Calculated properties

A Ge atom (bonded to 2 Si at 2.39 to 2.69 Å and 2 Ge at 2.45 to 2.52 Å; 2.1 Å from the defect's centre; 6.6 Å into the Si0.5Ge0.5 from the interface) at a Ge vacancy (charge -2; 7.8 Å into the Si0.5Ge0.5 from the interface) in a stack of pseudomorphic Si0.5Ge0.5 layer on the Si(001) substrate was studied in HSE06 hybrid DFT (remark: one small model of the interface), where its intrinsic-atomic-orbital (IAO) charge of Ge (ground state) equals -0.13 e.

A Ge atom (bonded to 3 Si at 2.42 to 2.71 Å and 1 Ge at 2.44 Å; 3.5 Å from the defect's centre; 6.5 Å into the Si0.75Ge0.25 from the other interface) at a Si vacancy (charge -2; 8.9 Å into the Si0.75Ge0.25 from the interface) in a stack of SiO2 on Si0.75Ge0.25(001) pseudomorphic to Si was studied in HSE06 hybrid DFT (remark: one small model of the interface; the alloy is an ordered stand-in), where its intrinsic-atomic-orbital (IAO) charge of Ge (ground state) equals -0.18 e.